Computed values

Task: estimate the r²SCAN result for cubic MgZn3Se4 (space group P-43m).
Answer: mean atomic volume 23.6 Å^3/atom

Q: What does HSE give for W2Ni (space group I4/mcm)?
A: The DOS within ~0.4 eV of EF is 0.672 states/eV per atom.

Q: What does HSE give for Ba2YAsO6 (space group Fm-3m) (on the lattice of Ba2ScAsO6)?
A: The computed bandgap energy is 6.05 eV.

Task: estimate the r²SCAN result for reidite-type hafnium silicate (+2.4% (110) biaxial strain, out-of-plane dimension fixed).
Answer: lowest optical-branch frequency at the BZ center (negative for an imaginary mode) 130.9 cm⁻¹, mean clamped-ion dielectric constant 4.045 and mean long-wavelength refractive index 2.011
As measured, unstrained HfSiO4 (phase not stated) has an electronic permittivity of 3.8.

Q: What does LDA give for tetragonal Cu2IrZn (space group P4/mmm)?
A: The DOS within ~0.2 eV of EF is 0.482 states/eV per atom and the average electron speed at the Fermi level is 5.145 10⁵ m/s.

Task: estimate the PET-OMat-S (machine-learned potential) result for tetragonal Ni3InAl2 (space group P4/mmm).
Answer: ΔHf -0.46 eV/atom

Task: estimate the HSE result for LaAuO2 (space group R-3m) (+1% biaxial strain in the (0001) plane).
Answer: mean atomic volume 19.6 Å^3/atom

Task: estimate the PET-MAD-S 1.6 (machine-learned potential) result for In2GaAl3Sb6 (space group C222) (remark: without LO-TO splitting).
Answer: highest optical phonon frequency at Γ 311 cm⁻¹

Q: What does r²SCAN give for triclinic KRbGa2F6 (space group P1)?
A: The ΔHf is -2.80 eV/atom.

Task: estimate the PET-MAD-S 1.6 (machine-learned potential) result for rhombohedral RbRhTe2 (space group R-3m).
Answer: C44 21.85 GPa, Poisson's ratio (Voigt–Reuss–Hill average) 0.279, polycrystalline P-wave velocity 3.293 km/s, polycrystalline transverse sound velocity 1.825 km/s and Debye temperature ΘD from the average sound velocity 196.3 K

Task: estimate the HSE result for rhombohedral Ti2Pt2GeSi (space group R3m) ((0001) in-plane biaxial strain of -3%).
Answer: computed smallest valence-to-conduction band gap at the same k-point 2.115 eV

Q: What does HSE give for monoclinic YO2 (space group C2/m) (fixed LaO2 cell)?
A: The computed bandgap energy is 5.13 eV.

Task: estimate the r2SCAN+rVV10 result for trigonal YInSe3 (space group P3m1).
Answer: electron effective mass 0.19 m₀

Q: What does SevenNet-l3i5 (machine-learned potential) give for rhombohedral YNi2Zn (space group R-3m)?
A: The mean atomic volume is 16.9 Å^3/atom.

Q: What does GGA-PBEsol give for tetragonal MoRuAg (space group I4mm)?
A: The bulk elastic modulus is 177 GPa.

Task: estimate the LDA result for orthorhombic WVSiGe3 (space group Amm2).
Answer: DOS within ~0.2 eV of EF 0.367 states/eV per atom

Task: estimate the vdW-DF2 result for tetragonal Ag2CuTaTe4 (space group P-42m).
Answer: C13 10.42 GPa, C33 34.66 GPa, C44 8.93 GPa, Poisson's ratio (Voigt–Reuss–Hill average) 0.280, polycrystalline P-wave velocity 2.247 km/s and polycrystalline transverse sound velocity 1.243 km/s

Task: estimate the r²SCAN result for Hf2Ti2As (space group P-3m1).
Answer: mean atomic volume 19.8 Å^3/atom

Q: What does r²SCAN give for Pb4ZnS3Se2 (space group R3m) (on the lattice of Pb4CdS3Se2) (remark: without LO-TO splitting)?
A: The highest optical phonon frequency at Γ is 235 cm⁻¹.

Q: What does HSE give for rhombohedral strontium zinc oxide (space group R-3m) ((0001) in-plane biaxial strain of -1.2%)?
A: The lattice strain perpendicular to the (0001) planes is 0.578 %.

Q: What does GGA-PBEsol give for tetragonal La4Ga2O (space group I4/mmm)?
A: The mean atomic volume is 26.5 Å^3/atom.

Task: estimate the PBEsol+DMFT result for monoclinic AgMnO2 (space group C2/m) (remark: not the ground state).
Answer: largest persistent d-electron local moment in the paramagnet 3.897 μB and largest instantaneous d-shell magnetic moment 3.974 μB

Q: What does r²SCAN give for AgHg2InSe4 (space group I-42m) (-3% biaxial strain in the (001) plane)?
A: The lowest optical-branch frequency at the BZ center (negative for an imaginary mode) is 16.57 cm⁻¹.

Task: estimate the GGA-PBEsol result for tetragonal Ba2SrCaSb2 (space group P-4m2).
Answer: lowest optical-branch frequency at the BZ center (negative for an imaginary mode) 41.29 cm⁻¹

Task: estimate the SevenNet-l3i5 (machine-learned potential) result for trigonal CaNi2AgZn2 (space group P-3m1) (remark: without LO-TO splitting).
Answer: highest optical phonon frequency at Γ 212 cm⁻¹

Task: estimate the r²SCAN result for cubic SrF2 (space group Fm-3m) (remark: doubtful: two programs disagree under PBEsol).
Answer: mean phonon thermal conductivity κph at a temperature of 300 K 10.71 W/(m·K) and average κL at 300 K (isotopically pure) 10.73 W/(m·K)
In the lab, it shows a thermal conductivity of 8 W/(m K) (undoped).

Task: estimate the GGA-PBEsol result for cubic Rb3RhH6 (space group Fm-3m).
Answer: static k value 8.3

Q: What does GGA-PBEsol give for BaTe (space group Pm-3m) (-1.5% biaxial strain in the (001) plane)?
A: The lowest optical-branch frequency at the BZ center (negative for an imaginary mode) is 77.47 cm⁻¹.

Q: What does HSE give for YLuPAsO8 (space group I-4m2) (on the lattice of YLuVAsO8)?
A: The computed smallest valence-to-conduction band gap at the same k-point is 6.004 eV.

Q: What does PET-MAD-S 1.6 (machine-learned potential) give for InGa6Sb7 (space group I-4m2)?
A: The Hill shear modulus is 26.74 GPa, the Hill Young's modulus EH is 67.44 GPa, the C11 is 87.49 GPa, the C12 is 17.78 GPa, the C13 is 35.01 GPa and the C33 is 72.26 GPa.

Task: estimate the r²SCAN result for rhombohedral TlCoF6 (space group R-3) (remark: doubtful: the run may have ended in a false, metastable or unconverged electronic or spin state).
Answer: lowest optical-branch frequency at the BZ center (negative for an imaginary mode) -838.5 cm⁻¹

Q: What does GGA-PBEsol give for tetragonal V2IrCu (space group P4/mmm)?
A: The ΔHf is -0.14 eV/atom.